First-principles data

Calculations on a Zn atom (bonded to 3 O and 1 H; to 4 O without the defect; 1.77 Å from the defect) at an O vacancy holding one H (charge +1; as H on metal; the missing O was bonded to 2 In, 1 Ga and 1 Zn; nearest metals Ga at 1.7 Å, Zn at 2.0 Å, In at 2.6 Å, In at 2.9 Å and Ga at 3.2 Å) in reduced-density amorphous InGaZnO4 (ρ = 5.53 g cm⁻³) with HSE06 on r²SCAN geometries (remark: such values missed their lab check; a learned potential made the glass) yield a quadrupole coupling C_Q of ⁶⁷Zn of -25.4 MHz.